Calculated properties

Calculations on a sheet of AgInP2Se6 (space group P-31c) (2 layers) with r2SCAN+rVV10 yield an ionization energy of 5.66 eV. With PBEsol+DMFT, we obtain for a (11-20)-oriented surface of TaTi<sub>2</sub>O<sub>6</sub> (space group No. 162) (5.0-Å-thick slab) a highest long-lived on-site d-electron moment in the paramagnetic (PM) phase of 0.405 μ_B, a max. instantaneous d moment of 1.264 μ_B and a quasiparticle mass enhancement of 1.822. Calculations on CoNiCu<sub>4</sub> (space group No. 166) with r²SCAN yield a DOS near E<sub>F</sub> (about ±0.2 eV) of 0.477 states/eV per atom, a spin polarisation near the Fermi level of -10.14 % and a largest local spin magnetic moment μ<sub>spin</sub> of 1.889 μ_B. With PBEsol, we obtain for chlorine substituting for sulfur (Cl<sub>S</sub>) in BaAu<sub>2</sub>SnS<sub>4</sub> (space group No. 23) (1-in-16 replacement) an energy of substitution of 0.27 eV. Calculations on Y<sub>5</sub>Ir<sub>2</sub>Ga (space group No. 69) with PBEsol yield a DOS near E<sub>F</sub> (about ±0.4 eV) of 0.928 states/eV per atom. Calculations on MnCo<sub>5</sub> (space group No. 38) with SevenNet-l3i5 (machine-learned potential) yield a bulk modulus K of 106 GPa. With r2SCAN+SOC, we obtain for Pt<sub>8</sub>Ge (space group No. 139) a DOS near E<sub>F</sub> (about ±0.2 eV) of 0.962 states/eV per atom. With BEEF-vdW, we obtain for a (100)-oriented surface of Ga<sub>2</sub>AsSb (space group No. 4) (7.6-Å-thick slab) an EA of 4.34 eV. Calculations on a (001) film of Mg<sub>2</sub>Zr<sub>2</sub>Zn (slab thickness of about 10 Å, surface indexed in the ordered cell) with HISS+SOC yield a calculated energy gap of 0.00 eV. With HSE06, we obtain for the neutral oxygen vacancy (V<sub>O</sub>) (4-fold site) in BaFeS<sub>2</sub>O<sub>8</sub> (space group No. 147) (36-atom simulation cell, with respect to the elemental phases) (remark: doubtful: it includes the strain energy of another functional's geometry) an E<sub>form</sub> of 2.88 eV. Calculations on a (100)-oriented surface of Ba<sub>2</sub>AuSe (space group No. 63) (11.3-Å-thick slab) with HSE06 yield a calculated energy gap of 0.00 eV. With HSE06, we obtain for the neutral zirconium vacancy (V<sub>Zr</sub>) (site 1 of 3) in Zr<sub>10</sub>Si<sub>7</sub> (space group No. 162) (34-atom cell, Si-rich growth conditions) (remark: doubtful: it includes the strain energy of another functional's geometry) an E<sub>form</sub> of 1.93 eV. Calculations on a sheet of SiAs with HISS+SOC yield an EA of 3.43 eV. With PBEsol+DMFT, we obtain for aluminum substituting for germanium (Al<sub>Ge</sub>) in wurtzite-derived MnGeN<sub>2</sub> (1-in-8 replacement) a highest long-lived on-site d-electron moment in the paramagnetic (PM) phase of 4.639 μ_B and a max. instantaneous d moment of 4.681 μ_B. With HISS, we obtain for gold substituting for iridium (Au<sub>Ir</sub>) in Zr<sub>5</sub>Ir<sub>3</sub> (space group No. 193) (Au doping level: 8.33%) a DOS near E<sub>F</sub> (about ±0.4 eV) of 0.649 states/eV per atom. Calculations on the neutral hafnium vacancy (V<sub>Hf</sub>) (next to 6 Hf, 4 Ir and 4 Zn) in Hf<sub>4</sub>IrZn<sub>3</sub> (space group No. 47) (32-atom simulation cell, with respect to the elemental phases) with r²SCAN yield an E<sub>form</sub> of 1.51 eV. With HISS+SOC, we obtain for a (010)-oriented surface of MgTe (space group No. 59) (21.0-Å-thick slab) an ionization energy of 6.35 eV. With r²SCAN, we obtain for a (010)-oriented surface of Ru<sub>2</sub>CoNiGe<sub>4</sub> (space group No. 8) (9.3-Å-thick slab) a mean nearest-neighbour (NN) spacing of 2.358 Å, a distance between the top and bottom atomic planes of the slab of 7.984 Å and a minimum atomic pair distance r<sub>min</sub> of 2.259 Å. With r2SCAN+rVV10, we obtain for Fe substituting for Sn in Sn6SiO8 (space group I-4m2) (1 in 12) a net spin magnetisation per cell of 4 μ_B and a largest local spin magnetic moment μ<sub>spin</sub> of 3.170 μ_B. Calculations on a (101)-oriented surface of Au<sub>4</sub>Al (space group No. 87) (11.6-Å-thick slab) with SCAN+rVV10 yield a DOS near E<sub>F</sub> (about ±0.2 eV) of 0.295 states/eV per atom. With HSE06+D3(BJ), we obtain for HgVO3 (space group P-1) a calculated smallest direct gap of 3.111 eV. With r²SCAN, we obtain for rhodium substituting for silicon (Rh<sub>Si</sub>) in zircon (ZrSiO<sub>4</sub>) (Rh doping level: 25%) a net spin magnetisation per cell of 1 μ_B and a largest local spin magnetic moment μ<sub>spin</sub> of 0.506 μ_B. With r²SCAN, we obtain for CdAl<sub>4</sub>P<sub>4</sub>S (space group No. 8) a directionally averaged hole effective mass (harmonic mean) of 0.433 m_e and a median optical transition energy E<sub>med</sub> of 5.381 eV. With PBEsol, we obtain for AcHO<sub>2</sub> (space group No. 4) (remark: without LO-TO splitting) a top zone-centre optical mode of 3277 cm⁻¹.